{"formula": "ordered Zr0.5Ti0.5N", "sg": "P3m1", "case": "Nb at the Zr position (Nb_Zr), on 1 of 9 sublattice sites", "xc": "PET-MAD-S 1.6 (machine-learned potential)", "energy of substitution [eV]": 0.96}
{"formula": "ordered WSe1.25Te0.75", "sg": "P3m1", "case": "As at the Te position (As_Te) (site 2 of 3), on 1 of 9 sublattice sites", "xc": "PBE+D3(BJ)", "remark": "doubtful", "total spin magnetic moment of the cell [μ_B]": 0.243, "maximum site-projected spin moment [μ_B]": 0.032}
{"formula": "HfPt3S3Te3Se2", "case": "isolated sheet", "xc": "PBEsol", "mean nearest-neighbor separation [Å]": 2.487, "out-of-plane distance between the outermost atoms [Å]": 3.384, "length of lattice vector a [Å]": 3.700, "lattice parameter b [Å]": 12.61, "mean interatomic distance between selenium and its 3 nearest neighbouring atoms [Å]": 2.567, "mean interatomic distance between tellurium and its 3 nearest neighbouring atoms [Å]": 2.692}
{"formula": "Co2PBr", "sg": "P-6m2", "xc": "PBE", "modulus of rigidity (Hill average) [GPa]": 16.54, "Young's modulus (Voigt–Reuss–Hill average) [GPa]": 47.24, "single-crystal elastic constant C11 [GPa]": 181.1, "single-crystal elastic constant C12 [GPa]": 87.92, "single-crystal elastic constant C13 [GPa]": 66.41, "single-crystal elastic constant C33 [GPa]": 183.2}
{"formula": "lautite (CuAsS)", "case": "(010) surface, 7.7 Å thin film", "xc": "PBE", "D(E) averaged from about 0.2 eV below to about 0.2 eV above E_F [states/eV per atom]": 0.321}
{"formula": "VWSi4", "sg": "Cmmm", "case": "(010) surface, 3.9 Å thin film", "xc": "optB88-vdW", "electron work function [eV]": 4.54}
{"formula": "ordered Mg0.25Zn0.75O", "sg": "P3m1", "case": "N at the O position (N_O) (site 4 of 4), on 1 of 16 sublattice sites", "xc": "PBEsol", "length of lattice vector a [Å]": 3.239, "c-axis lattice parameter [Å]": 10.43, "mean dopant–neighbour distance over the 4 closest atoms [Å]": 1.932, "change in average atomic volume [%]": -0.181}
{"formula": "ilmenite-type MgSnO3", "sg": "R-3", "xc": "LDA", "length of lattice vector a [Å]": 5.234, "c-axis lattice parameter [Å]": 13.94, "mass density [g/cc]": 5.758, "mean nearest-neighbor separation [Å]": 2.028, "minimum nearest-neighbour distance [Å]": 2.026, "expt.": "a = 5.25, c = 14.09 Å (ilmenite, X-ray diffraction)"}